Task: estimate the r2SCAN-L result for tetragonal Sc2Sb2SeS in P4mm (remark: doubtful: it includes the strain energy of another functional's geometry).
Answer: energy of mixing from ScSbS and ScSbSe in the P4/nmm structure 9.033 meV/atom